Simulation summary

Compound  Symmetry  experiment  Theory  Result
F₆Na₂Ti  Fddd, #70  F6Na2Ti (hexagonal, P-3m1): density 2.78 g/cm³  r2SCAN  density 3.04 g/cm³; energy above competing phases 39 meV/atom; cohesive energy 4.77 eV/atom
AgAuHf₂In₂  P4̄m2, #115  -  r2SCAN  formation energy -0.27 eV per atom
AsLaNNi₂  Cmcm, #63  -  r2SCAN  density 7.87 g/cm³; cohesive energy 5.01 eV/atom; states at Fermi level 0.70 per eV per atom
Ga₂LaPd  Cmcm, #63  -  r2SCAN  bulk modulus 87 GPa
BeHfO3  R-3c  -  HSE06  theoretical least direct gap 6.78 eV
SSeV  P2₁/m, #11  -  r2SCAN  net magnetic moment 0.37 μB per atom
CoF₆LiPd  C2/m, #12  -  r2SCAN  volume 11.4 Å³ per atom
KEuTiO4  P4/nmm  -  r2SCAN  largest atomic moment 5.97 μB; magnetisation 0.73 T